Calculated properties

| compound | case | method | remark | ⁷¹Ga NMR quadrupolar coupling parameter C_Q [MHz] | asymmetry parameter η of the electric field gradient tensor |
|---|---|---|---|---|---|
| amorphous InGaZnO4 | Ga atom (bonded to 5 O; 3.59 Å from the defect) at an O vacancy holding one H (charge +1; as H on metal; the missing O was bonded to 1 In, 2 Ga and 1 Zn; nearest metals Zn at 2.0 Å, Ga at 2.2 Å, In at 2.3 Å, Zn at 3.3 Å and Ga at 3.4 Å) | r²SCAN | such values missed their lab check; a learned potential made the glass; includes a lasting rearrangement of the glass | 15.2 | 0.25 |